Q: What does PBEsol give for the (11-20) face of ScAlAs2 (R-3m) (5.7 Å thick layer)?
A: The density of electronic states g(E) within roughly 0.2 eV on either side of the Fermi level is 0.514 states/eV per atom.

Q: What does PBEsol give for the (110) face of Ta2W2Mo3 (C2/m) (13.1 Å thick layer)?
A: The density of electronic states g(E) within roughly 0.2 eV on either side of the Fermi level is 0.687 states/eV per atom.